First-principles data

compound & space group & method & Fröhlich polaron constant α of conduction electrons & electron polaron binding energy [meV] & effective mass of the electron polaron [m₀] & hole Fröhlich coupling constant & average longitudinal optical (LO) phonon energy [meV] \\
\hline
RaF2 & Fm-3m & r2SCAN meta-GGA & 3.77 & 155 & 1.0 & 11.6 & 39 \\